crystal, space group, functional, result
CuAu2TaTe4, "P-42c, No. 112", r2SCAN, "κph,a (300 K, r2SCAN BTE) 1.97 W m⁻¹ K⁻¹; κph(300 K) parallel to b from the Peierls–Boltzmann equation at the r²SCAN level 1.97 W m⁻¹ K⁻¹; c-axis κ_lat at 300 K from first-principles Boltzmann transport (r²SCAN) 1.86 W m⁻¹ K⁻¹; mean free path above which phonons carry half of the heat at 300 K (Boltzmann transport, r²SCAN) 129.6 nm; Tr(κL)/3 of the isotopically pure material at 300 K (BTE, r2SCAN functional) 1.94 W m⁻¹ K⁻¹; 4-phonon to total scattering rate ratio for heat-carrying modes (phonon BTE, r2SCAN, 300 K) 12.7 %"
Ta2ReAu3, "P4/nmm, No. 129", r2SCAN, ρ 18.66 g cm⁻³; cohesive energy (E_coh) 5.75 eV per atom; density of states at the Fermi level 0.439 per eV per atom